{"formula": "V8Ni", "sg": "I4/mmm", "case": "neutral V vacancy (14-fold site), 27-atom cell", "xc": "HSE", "density of states N(E) averaged over approximately E_F ± 0.4 eV [states/eV per atom]": 0.773}
{"formula": "Ag2Al5Cu5", "sg": "P3m1", "xc": "GGA-PBEsol", "density of states N(E) averaged over approximately E_F ± 0.4 eV [states/eV per atom]": 0.322}
{"formula": "Ag6Al11GaLa6Pd6", "sg": "Cmm2", "xc": "SOGGA", "density of states N(E) averaged over approximately E_F ± 0.4 eV [states/eV per atom]": 0.667}
{"formula": "Ni2YZn", "sg": "Pmma", "case": "Pd substitutional on Ni (PdNi) (11-fold site), with 12.5% palladium", "xc": "BEEF-vdW", "density of states N(E) averaged over approximately E_F ± 0.4 eV [states/eV per atom]": 0.699}
{"formula": "V4CrRh", "sg": "P2/m", "xc": "AM05", "density of states N(E) averaged over approximately E_F ± 0.4 eV [states/eV per atom]": 0.783}
{"formula": "SrIrSi", "sg": "P213", "case": "As substituting for Si, 1 in 8", "xc": "HISS", "density of states N(E) averaged over approximately E_F ± 0.4 eV [states/eV per atom]": 0.455}
{"formula": "CoFeNi4S8", "sg": "I-4m2", "case": "Bi substitutional on S (BiS) (next to 1 Co and 3 Ni), substituted fraction x = 1/16", "xc": "HISS+SOC", "remark": "doubtful: the run may have ended in a false, metastable or unconverged electronic or spin state", "density of states N(E) averaged over approximately E_F ± 0.4 eV [states/eV per atom]": 0.289}
{"formula": "AsS2SeSn4", "sg": "P2/m", "case": "neutral As-on-Se antisite (AsSe), 32-atom host supercell", "xc": "r²SCAN+rVV10", "density of states N(E) averaged over approximately E_F ± 0.4 eV [states/eV per atom]": 0.349}